Crystal	Symmetry	Case	Theory	Result
InBi	Pmmn	-3% biaxial strain in the (001) plane, other dimensions held	GGA-PBEsol	average nearest-neighbor distance ⟨d$_{NN}$⟩ 3.008 Å; min. In–1NN distance 3.008 Å; longest In bond length in the first coordination shell 3.370 Å
trigonal Ga$_3$InSe$_3$Te	P3m1	+3% biaxial strain in the (0001) plane, other dimensions held	PBE+D3(BJ)	average nearest-neighbor distance ⟨d$_{NN}$⟩ 2.575 Å; min. Se–1NN distance 2.556 Å; longest Se bond length in the first coordination shell 2.563 Å
HfS$_2$Se$_6$Sn$_3$	-	nanosheet, -1.5% biaxial strain in its plane	GGA-PBEsol	average nearest-neighbor distance ⟨d$_{NN}$⟩ 2.627 Å; out-of-plane distance between the outermost atoms 3.274 Å; min. Sn–1NN distance 2.597 Å; longest Sn bond length in the first coordination shell 2.696 Å
Mo3SiC4	P-43m	on the lattice of Sn3SiC4	GGA-PBEsol	average nearest-neighbor distance ⟨d$_{NN}$⟩ 2.064 Å; mean distance d$_{avg}$ of the 4 nearest atoms from the Mo site 2.129 Å
tetragonal InN$_2$Sc	P4/mmm	+3.38% shear strain between [100] and [001]	GGA-PBEsol	average nearest-neighbor distance ⟨d$_{NN}$⟩ 2.277 Å; min. N–1NN distance 2.277 Å; longest N bond length in the first coordination shell 2.304 Å
rhombohedral sodium metaphosphate (NaPO$_3$)	R3m	on the lattice of AgPO3	rev-vdW-DF2	average nearest-neighbor distance ⟨d$_{NN}$⟩ 1.657 Å
MoNbS$_3$Se	-	nanosheet, -1% biaxial strain in its plane	GGA-PBEsol	average nearest-neighbor distance ⟨d$_{NN}$⟩ 2.425 Å; out-of-plane distance between the outermost atoms 3.284 Å; min. Mo–1NN distance 2.394 Å; longest Mo bond length in the first coordination shell 2.535 Å
cubic BiCo$_2$Ti	Fm$\bar{3}$m	on the lattice of TiCo2Sn	DFT-LDA	average nearest-neighbor distance ⟨d$_{NN}$⟩ 2.572 Å; mean distance d$_{avg}$ of the 8 nearest atoms from the Bi site 2.572 Å
ScZnAlO4	R3m	-3% biaxial strain in the (0001) plane, other dimensions held	GGA-PBEsol	average nearest-neighbor distance ⟨d$_{NN}$⟩ 1.890 Å; min. O–1NN distance 1.802 Å; longest O bond length in the first coordination shell 2.086 Å
monoclinic HfSi$_8$TiZr$_2$	Cm	+2.25% shear strain between [001] and [010]	GGA-PBE	average nearest-neighbor distance ⟨d$_{NN}$⟩ 2.536 Å; min. Zr–1NN distance 2.681 Å; longest Zr bond length in the first coordination shell 3.020 Å
RuIrSi2	P21	on the lattice of RuNiSi2	GGA-PBEsol	average nearest-neighbor distance ⟨d$_{NN}$⟩ 2.405 Å; mean distance d$_{avg}$ of the 13 nearest atoms from the Ir site 2.621 Å
cubic AlCu	Pm$\bar{3}$m	on the lattice of RhAl	DFT-LDA	average nearest-neighbor distance ⟨d$_{NN}$⟩ 2.561 Å; mean distance d$_{avg}$ of the 8 nearest atoms from the Cu site 2.561 Å
orthorhombic BiGaPt$_2$	Pmmn	-3% biaxial strain in the (001) plane, other dimensions held	GGA-PBEsol	average nearest-neighbor distance ⟨d$_{NN}$⟩ 2.567 Å; min. Pt–1NN distance 2.497 Å; longest Pt bond length in the first coordination shell 2.877 Å
tetragonal GeSi$_7$W$_3$Zr	I4mm	on the lattice of W3MoGeSi7	GGA-PBE	average nearest-neighbor distance ⟨d$_{NN}$⟩ 2.611 Å; mean distance d$_{avg}$ of the 10 nearest atoms from the Zr site 2.661 Å
rhombohedral CHfSiTi	R3m	+4.5% biaxial strain in the (0001) plane, other dimensions held	r²SCAN	average nearest-neighbor distance ⟨d$_{NN}$⟩ 2.382 Å; min. Ti–1NN distance 2.236 Å; longest Ti bond length in the first coordination shell 2.236 Å
orthorhombic IPbSbSr	Pmm2	on the lattice of SrPbAsI	PBE+D3(BJ)	average nearest-neighbor distance ⟨d$_{NN}$⟩ 3.001 Å; mean distance d$_{avg}$ of the 4 nearest atoms from the Sb site 2.993 Å
tetragonal CdO$_3$V	P4mm	on the lattice of PbVO3	GGA-PBEsol	average nearest-neighbor distance ⟨d$_{NN}$⟩ 1.904 Å; mean distance d$_{avg}$ of the 4 nearest atoms from the Cd site 2.305 Å
PtSe$_8$SnZr$_2$	-	nanosheet	GGA-PBE	average nearest-neighbor distance ⟨d$_{NN}$⟩ 2.612 Å; out-of-plane distance between the outermost atoms 3.246 Å; a-axis length 7.573 Å; cell parameter along the b axis 13.08 Å; mean distance d$_{avg}$ of the 3 nearest atoms from the Se site 2.683 Å
tetragonal Ca$_4$Mn$_2$O$_{11}$Sc$_2$	P4/mmm	on the lattice of Ca4Al2Mn2O11	GGA-PBE	average nearest-neighbor distance ⟨d$_{NN}$⟩ 1.993 Å; mean distance d$_{avg}$ of the 5 nearest atoms from the Sc site 1.916 Å
orthorhombic LaNi$_2$Rh$_2$Sm	Imm2	on the lattice of SmLaRh2Pt2	GGA-PBEsol	average nearest-neighbor distance ⟨d$_{NN}$⟩ 2.833 Å; mean distance d$_{avg}$ of the 6 nearest atoms from the Ni site 2.690 Å
rhombohedral Ag$_2$BaGa	R$\bar{3}$m	+1.5% biaxial strain in the (0001) plane, other dimensions held	GGA-PBEsol	average nearest-neighbor distance ⟨d$_{NN}$⟩ 2.865 Å; min. Ag–1NN distance 2.717 Å; longest Ag bond length in the first coordination shell 2.835 Å
Sn3Ge5S4Se4	-	sheet, +1% biaxial strain in its plane	GGA-PBEsol	average nearest-neighbor distance ⟨d$_{NN}$⟩ 2.513 Å; out-of-plane distance between the outermost atoms 8.135 Å; min. S–1NN distance 2.385 Å; longest S bond length in the first coordination shell 2.702 Å
hexagonal CGeNb$_2$	P6$_3$/mmc	on the lattice of Nb2CSn	r²SCAN	average nearest-neighbor distance ⟨d$_{NN}$⟩ 2.409 Å; mean distance d$_{avg}$ of the 12 nearest atoms from the Ge site 3.099 Å
monoclinic Ge$_3$Si$_7$Sn$_2$	Cm	+3% uniaxial strain along [001], other dimensions held	r²SCAN	average nearest-neighbor distance ⟨d$_{NN}$⟩ 2.443 Å; min. Si–1NN distance 2.390 Å; longest Si bond length in the first coordination shell 2.550 Å
MoSeTe	-	nanosheet, +1.5% uniaxial strain in its plane, at right angles to a shortest lattice vector	GGA-PBE	average nearest-neighbor distance ⟨d$_{NN}$⟩ 2.615 Å; out-of-plane distance between the outermost atoms 3.468 Å; min. Mo–1NN distance 2.560 Å; longest Mo bond length in the first coordination shell 2.735 Å; in-plane lateral strain -0.316 %
monoclinic Cd$_3$S$_2$Te	C2/m	+1.5% shear strain between [010] and [100]	GGA-PBEsol	average nearest-neighbor distance ⟨d$_{NN}$⟩ 2.690 Å; min. S–1NN distance 2.631 Å; longest S bond length in the first coordination shell 2.921 Å
NiClI	-	sheet, -0.5% biaxial strain in its plane	GGA-PBEsol	average nearest-neighbor distance ⟨d$_{NN}$⟩ 2.496 Å; out-of-plane distance between the outermost atoms 2.784 Å; min. Cl–1NN distance 2.423 Å; longest Cl bond length in the first coordination shell 2.423 Å
orthorhombic InO$_6$Pb$_2$V	Amm2	on the lattice of ScPb2VO6	DFT-LDA	average nearest-neighbor distance ⟨d$_{NN}$⟩ 1.938 Å; mean distance d$_{avg}$ of the 6 nearest atoms from the In site 2.105 Å
rhombohedral AlN$_4$ScY$_2$	R$\bar{3}$m	+1.5% biaxial strain in the (10-10) plane, other dimensions held	GGA-PBE	average nearest-neighbor distance ⟨d$_{NN}$⟩ 2.286 Å; min. Al–1NN distance 2.193 Å; longest Al bond length in the first coordination shell 2.241 Å
Ba4PbSn5O15	P4/mmm	+2.25% shear strain between [100] and [001]	r²SCAN	average nearest-neighbor distance ⟨d$_{NN}$⟩ 2.224 Å; min. Ba–1NN distance 2.891 Å; longest Ba bond length in the first coordination shell 2.958 Å
InGaAl2N4	Pm	+2.4% biaxial strain in the (010) plane, other dimensions held	GGA-PBEsol	average nearest-neighbor distance ⟨d$_{NN}$⟩ 1.957 Å; min. N–1NN distance 1.895 Å; longest N bond length in the first coordination shell 2.194 Å
Co3Pt2Ni3	P-4m2	+2% biaxial strain in the (001) plane, other dimensions held	GGA-PBEsol	average nearest-neighbor distance ⟨d$_{NN}$⟩ 2.563 Å; min. Co–1NN distance 2.557 Å; longest Co bond length in the first coordination shell 2.605 Å